HSE06 ΔSCF on r2SCAN geometries run on glassy In2O3, O atom (of a hydroxyl; neighbours In at 2.18 Å (which has 5 O), In at 2.20 Å (6 O), In at 2.25 Å (5 O); H at 0.972 Å; 0.97 Å from the defect) at interstitial H (charge +1; as a hydroxyl; nearest metals In at 2.6 Å, In at 2.6 Å, In at 2.7 Å, In at 3.1 Å and In at 3.3 Å) (remark: a learned potential made the glass; without the cell's charged background, about 0.2 eV higher per unit of positive charge) finished: core-level O 1s binding-energy shift (relative to its element's mean in the defect-free film) = 2.12 eV
r2SCAN ΔSCF on HSE06+D3(BJ) geometries run on amorphous HfO2 on single-layer MoS2, O atom (bonded to 1 O at 1.44 Å and 1 Hf at 2.02 Å with an angle of 107°; 0.0 Å from the defect's centre; 2.4 Å into the amorphous HfO2 from the interface) at an O dangling bond (backed by one Hf) (charge +1; 2.4 Å into the amorphous HfO2 from the interface) in a stack (remark: atoms' shifts narrowly missed their lab check; one small model of the interface; atoms move off their sites) finished: core-level O 1s binding-energy shift (relative to the same atom without the defect) = 1.57 eV
r2SCAN ΔSCF on r2SCAN+rVV10 geometries run on amorphous Al2O3 with 7.2 OH per nm², O atom (bonded to C, and to Al of the surface) of intact adsorbed CoCp(CO)2, coverage 0.90 per nm² (remark: not checked against measurements; one small patch, and a learned potential made the glass; the surface is metastable, as it has a lower form) finished: core-level O 1s binding-energy shift (relative to O bonded to C in gaseous CoCp(CO)2) = 0.19 eV, initial-state part of the O 1s shift (relative to O bonded to C in gaseous CoCp(CO)2) = 1.08 eV, final-state (screening) part of the O 1s shift (relative to O bonded to C in gaseous CoCp(CO)2) = -0.89 eV
PBEsol ΔSCF on r2SCAN+rVV10 geometries run on bare amorphous InGaZnO4, O atom (bonded to Mo, and to Ga of the surface) of intact adsorbed MoO2Cl2, coverage 0.86 per nm² (remark: not checked against measurements; one small patch, and a learned potential made the glass; partly dissociated, with a bond stretched by over 18%; at best metastable, as a reacted form is lower; less sure, as electrons probably drifted into a level that the hole pulls down) finished: core-level O 1s binding-energy shift (relative to O bonded to Mo in gaseous MoO2Cl2) = -1.30 eV
HSE06 ΔSCF on r2SCAN+rVV10 geometries run on surface-hydroxylated anatase TiO2(001) (4.7 OH_t/nm²), O atom (in ClMoO2; bonded to Mo; accepting an H bond from O) of the adsorbed product of the step O-H* + MoO2Cl2 → O-MoO2Cl* + HCl, surface coverage 0.78 nm⁻² (remark: not checked against measurements; the real surface's full reconstruction is left out; the product may have lower forms) finished: core-level O 1s binding-energy shift (relative to O bonded to Mo in gaseous MoO2Cl2) = -1.31 eV
PBEsol ΔSCF on r2SCAN+rVV10 geometries run on hydroxylated monoclinic HfO2(-111), with 2.3 terminal OH and 2.3 bridging OH per nm², O atom (bonded to Mo) of intact adsorbed MoO2Cl2, coverage 0.76 per nm² (remark: not checked against measurements) finished: core-level O 1s binding-energy shift (relative to O bonded to Mo in gaseous MoO2Cl2) = -2.47 eV
r2SCAN ΔSCF on HSE06 geometries run on SiO2 on Si(001) under 1.5% biaxial tension, O atom (bonded to 2 Si at 1.62 to 1.69 Å with an angle of 120°; 3.3 Å from the defect's centre; 0.5 Å into the Si from the interface) at a Si dangling bond (backed by three Si, a model of the Pb1 centre) (charge +1; 1.4 Å into the Si from the interface) in a stack (remark: atoms' shifts narrowly missed their lab check; one small model of the interface; includes this model's interface dipole) finished: core-level O 1s binding-energy shift (relative to the mean line inside the amorphous SiO2 without the defect) = -1.17 eV
r2SCAN ΔSCF on r2SCAN+rVV10 geometries run on SiO2 (amorphous, dried, strained and exposed Si, free OH: 1.4/nm²), O atom (in C2F3O2; bonded to C, and to Si of the surface) of reacted CF3COOH (split into C2F3O2 (on Si) and H (on O)), surface coverage 0.69 nm⁻² (remark: not checked against measurements; one small patch, and a learned potential made the glass; the surface is metastable, as it has a lower form; other products may be lower) finished: core-level O 1s binding-energy shift (relative to O bonded to C in gaseous CF3COOH) = 0.34 eV, initial-state part of the O 1s shift (relative to O bonded to C in gaseous CF3COOH) = 1.37 eV, final-state (screening) part of the O 1s shift (relative to O bonded to C in gaseous CF3COOH) = -1.03 eV
LAK ΔSCF on r2SCAN geometries run on amorphous Al2O3 film with W(110) top and bottom electrodes and 6.2 × 10¹⁴ cm⁻² of extra oxygen, O atom (bonded to 1 Al at 1.81 Å and 3 W at 2.03 to 2.15 Å; 3.0 Å from the defect's centre; 1.1 Å outside the electrode's outer plane) at Cl on O's site (1.8 Å into the amorphous Al2O3 from the electrode's outer plane) in a stack (remark: atoms' shifts narrowly missed their lab check; one small model of the interface; the stack has a lower, rebuilt form; includes a wider rearrangement of the stack; atoms move off their sites) finished: core-level O 1s binding-energy shift (relative to the same atom without the defect) = 0.79 eV
HSE06 ΔSCF run on amorphous SiO2 film on amorphous InGaZnO4, O atom (bonded to 1 Si at 1.61 Å and 1 In at 2.00 Å with an angle of 132°; 1.8 Å from the defect's centre; 0.9 Å into the amorphous SiO2 from the interface) at an O vacancy with added 2 H (charge +2; 1.0 Å into the amorphous SiO2 from the interface) in a stack (remark: atoms' shifts narrowly missed their lab check; one small model of the interface; includes a wider rearrangement of the stack) finished: core-level O 1s binding-energy shift (relative to the same atom without the defect) = 1.68 eV
LAK ΔSCF on r2SCAN geometries run on non-crystalline In-Ga oxide of metal composition In:Ga = 1:5, O atom (neighbours Ga at 1.80 Å (which has 4 O), Ga at 1.91 Å (6 O), Ga at 1.94 Å (6 O)), defect-free quenched configuration #2 (remark: not checked against measurements; a learned potential made the glass) finished: core-level O 1s binding-energy shift (relative to its element's mean in the defect-free film) = -0.37 eV
HSE06 ΔSCF run on amorphous Al2O3 film on amorphous SiO2, O atom (bonded to 2 Si at 1.60 to 1.61 Å with an angle of 141°; 6.3 Å into the amorphous SiO2 from the interface) in a stack (remark: atoms' shifts narrowly missed their lab check; one small model of the interface; includes this model's interface dipole) finished: core-level O 1s binding-energy shift (relative to the mean line inside the amorphous Al2O3) = 0.78 eV